First-principles data

vdW-DF2 gives the (11-20) surface plane of Al3As2Sb (space group P3m1, trigonal) (8.3 Å thick film) an E_vac − E_VBM of 5.20 eV.

DFT (PBEsol) predicts that a neutral vacancy on the P sublattice (VP) in MoPO5 (space group P4/n, tetragonal) (28-atom host supercell) has a total spin moment m_s of the cell of 0.999 μB and a largest local magnetic moment (spin contribution) of 0.104 μB.